Computed values

We ran r2SCAN+rVV10 on P-1 Mg2V2O7(001) on P42/mnm MgF2(100) and found that its work per unit area to separate the interface into two free surfaces is 1.01 J/m2, its minimum interfacial distance is 1.86 Å and its interface dipole (ID) is -0.80 eV.
When ruthenium aluminide (111) on a SrCu2O2(100) substrate is calculated with r2SCAN+rVV10 (remark: this method failed a lab check: work of separation), the work per unit area to separate the interface into two free surfaces is 2.39 J/m2.
We ran r2SCAN+rVV10 on osmium(0001) on an yttrium orthosilicate (11-1) substrate (remark: this method failed a lab check: work of separation) and found that its work per unit area to separate the interface into two free surfaces is 1.33 J/m2.
When copper aluminum diselenide (110) on a calcium sulfide (100) substrate is calculated with r2SCAN+rVV10, the work per unit area to separate the interface into two free surfaces is 0.61 J/m2, the minimum interfacial distance is 2.30 Å and the interface dipole (ID) is 1.69 eV.
We ran r2SCAN+rVV10 on tin(IV) fluoride (001) on a Ga2AsP(001) [zincblende (100)] substrate and found that its work per unit area to separate the interface into two free surfaces is 0.57 J/m2, its minimum interfacial distance is 2.08 Å and its interface dipole (ID) is 1.77 eV.
When trigonal germanium dioxide (10-10) on a zinc chromite (111) substrate is calculated with r2SCAN+rVV10, the work per unit area to separate the interface into two free surfaces is 1.50 J/m2, the minimum interfacial distance is 1.80 Å and the interface dipole (ID) is -0.86 eV.
We ran r2SCAN+rVV10 on tetragonal yttrium disilicide (001) on a ruthenium dioxide (110) substrate and found that its work per unit area to separate the interface into two free surfaces is 3.45 J/m2, its minimum interfacial distance is 1.68 Å and its ΔΦ (film relative to the substrate) is -0.95 eV.
When SrCaGe(001) on an aluminum fluoride (0001) substrate is calculated with r2SCAN+rVV10, the work per unit area to separate the interface into two free surfaces is 1.64 J/m2, the minimum interfacial distance is 2.30 Å and the interface dipole (ID) is -3.52 eV.